DFT results

Rb2O6IBr (space group R3m), O-site N (NO) (next to 1 I), 16.7% N by LDA => total magnetization of the cell 1 μ_B, largest local magnetic moment (spin contribution) 0.830 μ_B